| Formula | Symmetry | System | Functional | Remark | Result |
|---|---|---|---|---|---|
| WNbCu3Al3 | P4mm | - | DFT (r2SCAN) | - | density of states within about 0.2 eV of the Fermi level 0.591 states/eV per atom |
| dhcp gold | - | initial space group P63/mmc | HISS+SOC | - | density of states within about 0.2 eV of the Fermi level 0.243 states/eV per atom |
| trigonal scandium zirconium nitride Sc2Zr3N4 | P-3m1, #164 | - | hybrid DFT (HSE06) | doubtful | density of states within about 0.2 eV of the Fermi level 0.283 states/eV per atom |
| cubic V-Nb compound VNb3 | Fm-3m, #225 | - | PBEsol+SOC | - | density of states within about 0.2 eV of the Fermi level 1.545 states/eV per atom; mean Fermi velocity 4.492 10⁵ m/s |
| tetragonal niobium tungsten vanadium germanide NbWV2Ge2 | P4mm, #99 | - | DFT (r2SCAN) | - | density of states within about 0.2 eV of the Fermi level 0.671 states/eV per atom |
| tetragonal Mg-Zr compound Mg5Zr3 | I4/mmm, #139 | - | MS2 | - | density of states within about 0.2 eV of the Fermi level 1.033 states/eV per atom |
| tetragonal V-Ru-Cu compound VRuCu2 | P4/mmm, #123 | - | HISS | - | density of states within about 0.2 eV of the Fermi level 0.484 states/eV per atom; mean Fermi velocity 4.754 10⁵ m/s; shear modulus (Hill average) 67.72 GPa; Young's modulus (Hill average) 183.4 GPa; elastic constant C11 281.5 GPa; elastic constant C12 257.5 GPa |
| Ba2ZnIn3 | Cm | - | HISS+SOC | - | density of states within about 0.2 eV of the Fermi level 0.372 states/eV per atom |
| orthorhombic Ga2Al2N3Sb | Cmm2, #35 | - | PBEsol+SOC | - | density of states within about 0.2 eV of the Fermi level 0.306 states/eV per atom |
| cubic Sr-Ag compound SrAg5 | F-43m, #216 | external pressure of 1.5 GPa | DFT (r2SCAN) | - | density of states within about 0.2 eV of the Fermi level 0.472 states/eV per atom |
| Fe5Ni | P4/mmm | +3% uniaxial strain along [001] | rev-vdW-DF2 | not the ground state | density of states within about 0.2 eV of the Fermi level 0.861 states/eV per atom; spin polarisation near the Fermi level -24.25 %; largest spin moment on one atom 2.429 μB |
| tetragonal Sr-Ag-Pd-Ga compound SrAgPd2Ga | I-4m2, #119 | - | r²SCAN+rVV10 | - | density of states within about 0.2 eV of the Fermi level 0.380 states/eV per atom |
| orthorhombic W-Nb-Mo compound WNbMo6 | Amm2, #38 | - | hybrid DFT (HSE06) | - | density of states within about 0.2 eV of the Fermi level 0.431 states/eV per atom |
| AuPd2Sn | P3m1 | - | DFT-LDA | - | density of states within about 0.2 eV of the Fermi level 0.486 states/eV per atom; mean Fermi velocity 5.231 10⁵ m/s |
| hexagonal Y-Ni-Li-Al compound Y3NiLi2Al3 | P-62m, #189 | at the lattice parameters of Y3NiZn2Al3 | DFT (PBEsol) | - | density of states within about 0.2 eV of the Fermi level 0.965 states/eV per atom |
| FePtSi2 | P4/mmm | - | BLYP | - | density of states within about 0.2 eV of the Fermi level 0.349 states/eV per atom; mean Fermi velocity 6.709 10⁵ m/s; spin polarisation near the Fermi level 7.03 %; largest spin moment on one atom 1.403 μB |